pyrochlore cadmium pyroantimonate(211) surface, against: water | band alignment (HSE06, as a correction to r²SCAN+rVV10) | HER driving force of conduction-band electrons at pH 7 from HSE06 -1.38 eV | OER driving force of photogenerated holes at pH 7 from HSE06 2.47 eV | lower of the HSE06 driving forces for hydrogen and oxygen evolution at pH 7 -1.38 eV
tetragonal S4 Tl2 Zn3(001) surface in P-4m2, against: water | band alignment (HSE06, as a correction to r²SCAN+rVV10) | HER driving force of conduction-band electrons at pH 7 from HSE06 1.32 eV | OER driving force of photogenerated holes at pH 7 from HSE06 -1.01 eV | lower of the HSE06 driving forces for hydrogen and oxygen evolution at pH 7 -1.01 eV
orthorhombic P1 S1 Si1(001) surface in Pnna, against: water | band alignment (HSE06, as a correction to r²SCAN+rVV10) | HER driving force of conduction-band electrons at pH 7 from HSE06 0.46 eV | OER driving force of photogenerated holes at pH 7 from HSE06 0.99 eV | lesser of the H₂ and O₂ evolution margins in neutral water at the lowest-energy facet with the HSE06 hybrid functional 0.46 eV